crystal; symmetry; case; theory; remark; result; measured
Li₂TiWO₆; R3; -; PET-OMAD-S (machine-learned potential); -; "C44 58.50 GPa; Poisson's ratio (Voigt–Reuss–Hill average) 0.254; isotropic aggregate VP 6.044 km s⁻¹; isotropic aggregate VS 3.470 km s⁻¹; Debye temperature ΘD from the average sound velocity 533.5 K"; -
MnSnNP; P3m1; under uniaxial strain of +1% in the [1-100] direction; PBEsol; -; magnetic moment per atom 0.48 μB per atom; -
Li₂TaNbO₆; C2; -; MS2; doubtful: it includes the strain energy of another functional's geometry; formation enthalpy -2.61 eV per atom; -
ZrWCu₆; Pmm2; -; PW91; doubtful: it includes the strain energy of another functional's geometry; formation enthalpy 0.10 eV per atom; -
NbWO₄; Cmmm; biaxially strained by +3.6% in the (001) plane; PBEsol; -; "unit cell dimension a 7.240 Å; unit-cell parameter b 7.293 Å; c 2.704 Å; volumetric mass density 7.925 g/cm³; average nearest-neighbor distance ⟨dNN⟩ 2.039 Å; minimum first-shell coordination distance d_min of W 2.011 Å"; -
InGa2Al3P6; Cm; -; GFN1-xTB (tight binding); -; atomic volume 22.4 Å^3/atom; -
LaY; P3m1; strained +2.25% in shear between [1-100] and [11-20]; r2SCAN; -; calculated electronic band gap 0.00 eV; unstrained LaY (phase not stated): band gap = 0 eV (a metal, no gap)
AlSb; F-43m; +3% biaxial strain in the (001) plane; SCAN; -; "hole effective mass (harmonic mean over directions) 0.166 mₑ; energy relative to the unstrained structure 13.69 meV/atom; average in-plane stress (tensile positive) 2.408 GPa"; unstrained AlSb (zincblende, F-43m): hole mass = 0.4 m_e (300 K)
RuIn3; P42/mnm; -; PBEsol; -; atomic volume 22.1 Å^3/atom; -
HfZr₆TiN₈; P2/m; uniaxially strained by +3% along [010], zero transverse strain; r2SCAN; -; "average nearest-neighbor distance ⟨dNN⟩ 2.257 Å; minimum first-shell coordination distance d_min of N 2.223 Å; maximum first-shell N–neighbour separation r_max 2.330 Å"; -
NbGe2; I4/mmm; -; PBE; -; atomic volume 16.5 Å^3/atom; -
Ni3Cu3InBi; Pm; +1% biaxial strain in the (001) plane, other dimensions held; LDA; -; "DOS near EF (about ±0.2 eV) 0.543 states/eV per atom; energy relative to the unstrained structure 2.728 meV/atom; average in-plane stress (tensile positive) 3.136 GPa"; -
Mn₂Co₄GaSn; R-3m; -; PBEsol; -; formation enthalpy -0.16 eV per atom; -
ZrPtGe₂; Pmn2₁; biaxially strained by +2.4% in the (010) plane; PBEsol; -; atomic volume 17.7 Å^3/atom; -
TiPtPd₂Si₄; Pm; -; PBE; -; atomic volume 15.3 Å^3/atom; -
NbW₂Re; P4mm; -; PET-OMat-S (machine-learned potential); -; wavenumber of the lowest-lying optical phonon at the Brillouin zone centre (negative if imaginary) 121.1 cm⁻¹; -
Al₃InN₄; Cm; under uniaxial strain of +1.5% in the [010] direction; PET-OMat-S (machine-learned potential); -; "energy relative to the unstrained structure 2.199 meV/atom; uniaxial stress (+ tensile, − compressive) 3.843 GPa"; -
MgZnO2; R-3m; -; PBE; -; "wavenumber of the lowest-lying optical phonon at the Brillouin zone centre (negative if imaginary) 151.2 cm⁻¹; mean clamped-ion dielectric constant 4.067"; -
Lu₃TaO₇; Cmmm; -; PBE; -; electron band mass 0.48 mₑ; -
GeSiO₄; I-4; (110) plane strained biaxially by +2.4%, remaining dimensions unchanged; PBE0@PBE; -; calculated minimum direct energy gap 7.448 eV; -
WMoS4; -; sheet, +1.5% biaxial strain in its plane; revPBE; -; calculated electronic band gap 1.59 eV; -
LaLu₂SbO₆; R32; -; PBE; -; atomic volume 14.6 Å^3/atom; -
Mg₂GeHgO₄; R3m; -; r2SCAN; doubtful: it includes the strain energy of another functional's geometry; formation enthalpy -1.74 eV per atom; -
PtCu2; C2/m; -; EAM (force field); -; atomic volume 12.1 Å^3/atom; -
Ga₂AlAs₃; Imm2; biaxially strained by +2% in the (001) plane; SevenNet-l3i5 (machine-learned potential); without LO-TO splitting; highest phonon wavenumber at q = 0 (without LO–TO splitting) 316 cm⁻¹; -
ScAl₃N₄; P-43m; -; PBE; -; atomic volume 11.6 Å^3/atom; -
La₂Zn₃Sb₄; P-43m; at 1 GPa; HSE06; -; calculated electronic band gap 1.38 eV; -
CsLiCoF4; P4/mmm; -; PBE; -; atomic volume 17.0 Å^3/atom; -
InAlS3; C2/m; -; optB88-vdW; -; calculated minimum direct energy gap 1.057 eV; -
Mg2CdZn2O5; R3m; -2% uniaxial strain along [11-20]; PBE; -; "hole effective mass (harmonic mean over directions) 0.932 mₑ; energy relative to the unstrained structure 1.773 meV/atom; uniaxial stress (+ tensile, − compressive) -2.162 GPa"; -
Ru₃Co; Imm2; under uniaxial strain of +3% in the [010] direction; PBEsol; -; magnetic moment per atom 0.00 μB per atom; -
orthorhombic LaScO3; Pnma; -; PBE; -; energy relative to the P2/m phase -200.8 meV/atom; -